| Formula | Space group | Functional | Calculated energy gap [eV] |
|---|---|---|---|
| I6 Mg2 Ni1 | #162 | HSE06 hybrid DFT | 2.87 |
| Br8 Ge1 K6 | #148 | HSE06 hybrid DFT | 4.51 |